Simulation summary

Task: estimate the vdW-DF-C09 result for cubic Y2ZnAl(110) (Fm-3m) (7.5 Å film).
Answer: calculated band gap 0.00 eV

Q: What does HISS give for tetragonal MgSc2Co(110) (P4/mmm) (4.4 Å film)?
A: The density of states within about 0.2 eV of the Fermi level is 0.404 states/eV per atom, the spin polarisation near the Fermi level is 83.71 % and the largest spin moment on one atom is 1.709 μB.

Task: estimate the PET-OMat-S (machine-learned potential) result for Sn on the Si site (SnSi) in orthorhombic Rh2Si (Pnma) (1 in 8).
Answer: substitution energy 1.67 eV

Task: estimate the GGA-PBEsol result for a neutral Zn-on-Mg antisite defect (ZnMg) in hexagonal Mg2Cu3Zn (P63/mmc) (36-atom cell).
Answer: density of states within about 0.4 eV of the Fermi level 0.344 states/eV per atom

Task: estimate the vdW-DF3-opt1 result for monoclinic Mo3S3SeTe2 (Cm).
Answer: mean electron effective mass 0.71 m_e

Task: estimate the GGA-PBEsol result for Ba on the Sr site (BaSr) in orthorhombic Sr2Pt3AgSb4 (C222) (1 in 6).
Answer: density of states within about 0.4 eV of the Fermi level 0.375 states/eV per atom

Q: What does GGA-PBEsol give for a neutral P vacancy in zinc-blende InP (F-43m) (32-atom cell)?
A: The calculated widest gap near the Fermi level is 0.845 eV and the calculated gap between filled and empty levels is 0.000 eV.
Experiment gives undoped InP (F-43m) a band gap of 1.35 eV (300 K).

Q: What does HSE06 hybrid DFT give for a neutral Cl interstitial in KNa2SbCl6 (R3) (30-atom cell) (remark: doubtful: the run may have ended in a false, metastable or unconverged electronic or spin state)?
A: The calculated widest gap near the Fermi level is 3.363 eV, the calculated gap between filled and empty levels is 0.000 eV, the net spin moment of the cell is 0.000 μB and the largest spin moment on one atom is 0.000 μB.

Task: estimate the r²SCAN+rVV10 result for tetragonal BeCN2(100) (I-4m2) (5.9 Å film).
Answer: electron affinity 1.71 eV

Task: estimate the WC result for Mn on the Bi site (MnBi) (site 1 of 2) in monoclinic BaBiO3 (C2/m) (1 in 6).
Answer: density of states within about 0.4 eV of the Fermi level 0.173 states/eV per atom, spin polarisation near the Fermi level 17.89 %, net spin moment of the cell 3.276 μB and largest spin moment on one atom 2.845 μB

Q: What does HSE06 hybrid DFT give for tetragonal LaAg3Al(100) (I4mm) (6.4 Å film) (remark: doubtful)?
A: The density of states within about 0.2 eV of the Fermi level is 0.566 states/eV per atom.

Q: What does HISS give for monoclinic Ti3TaNb (C2/m)?
A: The calculated band gap is 0.00 eV.

Task: estimate the vdW-DF-C09 result for orthorhombic Ni4InSb(110) (Cmcm) (10.9 Å film).
Answer: density of states within about 0.2 eV of the Fermi level 0.734 states/eV per atom

Task: estimate the rev-vdW-DF2 result for the (001) surface of B19 VPt (Pmma) (19.0 Å film).
Answer: work function 5.26 eV

Q: What does GGA-PBEsol give for La3CoGa3Ge2 (P-62m) (remark: without LO-TO splitting)?
A: The highest zone-center phonon frequency is 188 cm-1.

Q: What does GGA-PBEsol give for In on the Bi site (InBi) in tetragonal Ca4Bi2Sb (I-42d) (1 in 8)?
A: The density of states within about 0.4 eV of the Fermi level is 0.303 states/eV per atom.

Q: What does HSE06 hybrid DFT give for neutral interstitial O (O_i) in AlB2-type UB2 (36-atom cell)?
A: The density of states within about 0.4 eV of the Fermi level is 0.584 states/eV per atom.

Q: What does TASK give for orthorhombic ScGe3 (Cmcm)?
A: The density of states within about 0.2 eV of the Fermi level is 0.291 states/eV per atom.

Task: estimate the r2SCAN meta-GGA result for the neutral As vacancy (VAs) (next to 6 Hf) in hexagonal SrHf3As4 (P63/mmc) (48-atom cell, from the pure elements).
Answer: formation energy 3.16 eV

Q: What does rVV10 give for a neutral Se-on-S antisite defect (Se_S) (site 2 of 6) in monoclinic Mo3VS6Se2 (Pm) (24-atom cell)?
A: The density of states within about 0.4 eV of the Fermi level is 0.361 states/eV per atom.

Task: estimate the GGA-PBEsol result for tetragonal MoCr3Rh4(100) (I4/mmm) (9.3 Å film) (remark: not the ground state; doubtful).
Answer: net magnetic moment 0.28 μB/atom

Q: What does DFT-LDA give for orthorhombic TlPbBr3(100) (Cmcm) (8.7 Å film)?
A: The electron affinity is 3.56 eV.

Q: What does GGA-PBEsol give for Mn substituting for Mg (site 1 of 3) in Ca6Mg5Al (C2/m) (1 in 10)?
A: The lattice constant a is 9.430 Å, the lattice constant b is 16.39 Å, the lattice constant c is 5.456 Å, the mean distance from the doped site to its 14 nearest neighbours is 3.526 Å and the change in volume per atom is -1.584 %.

Task: estimate the r2SCAN meta-GGA result for In on the Zn site (InZn) (next to 4 Au, 4 Ir and 6 Zn) in tetragonal Ir2AuZn3 (P4/mmm) (1 in 12).
Answer: substitution energy 0.40 eV